{"formula": "Hg₂SrZnO₄", "sg": "#10", "xc": "HSE06", "calculated energy gap [eV]": 2.94}
{"formula": "MnCoPt6", "sg": "P4/mmm", "xc": "r²SCAN", "remark": "not the ground state", "DOS near EF (about ±0.4 eV) [states/eV per atom]": 0.761, "spin polarisation of the electronic states near the Fermi level [%]": -3.98, "highest spin magnetic moment among all atomic sites [μ_B]": 4.144}
{"formula": "Cu₃SbSe₄", "sg": "#215", "case": "Sn_Sb defect, 1-in-4 replacement", "xc": "r²SCAN", "a-axis lattice constant [Å]": 5.650, "mean dopant-site bond length (CN = 4) [Å]": 2.587, "relative change in mean atomic volume [%]": -0.401}
{"formula": "YPd₅Sn", "sg": "#123", "case": "Y_Sn⁰ defect, 28-site supercell", "xc": "r2SCAN+SOC", "DOS near EF (about ±0.4 eV) [states/eV per atom]": 0.251}
{"formula": "monoclinic CoGeO₃", "case": "(001) face, film 9.9 angstroms in thickness", "xc": "GAM", "remark": "doubtful: it includes the strain energy of another functional's geometry", "γ_surf [J/m2]": 0.98}
{"formula": "NiRh₃Al₈", "sg": "#221", "xc": "MACE-MPA-0 (machine-learned potential)", "Hill-averaged shear modulus GH [GPa]": 40.95, "Young's modulus (Voigt–Reuss–Hill average) [GPa]": 109.4, "largest normal-mode wavenumber at the simulation cell's Brillouin-zone center [1/cm]": 309.8, "mixing energy relative to RhAl₂ and NiAl₂ in the Fm3̄m structure [meV atom⁻¹]": -0.443, "VRH Poisson's ratio": 0.335, "speed of sound (longitudinal, polycrystalline) [km s⁻¹]": 5.813}
{"formula": "ZrS", "sg": "#129", "xc": "optB88-vdW", "DOS near EF (about ±0.4 eV) [states/eV per atom]": 0.625}
{"formula": "Fe₂Pd₃Au", "sg": "#123", "case": "(110) face, film 5.8 angstroms in thickness", "xc": "r²SCAN", "workfunction [eV]": 4.80}